[DFT-r2SCAN] GdNaS₄Si (space group P2₁): total magnetic moment per atom = 0.00 μB per atom